Calculated properties

| Crystal | Method | Remark | Result |
|---|---|---|---|
| AlP(001) with a Pd overlayer | r2SCAN with HSE06 band edges | this method failed a lab check: a barrier's change between two contacts on one III–V crystal; this method failed a lab check: a barrier's change between two nitrides or other such compounds on Si or Ge | n-SBH 0.87 eV; p-SBH 1.39 eV |
| β-Al0.75In0.25GaO3/β-Ga2O3 on β-In0.25Ga1.75O3(−201) | a dielectric-dependent hybrid with spin–orbit coupling | - | barrier height for electrons going from the first layer to the second layer -0.545 eV; theoretical bandgap of the first layer 5.322 eV; theoretical bandgap of the second layer 4.803 eV |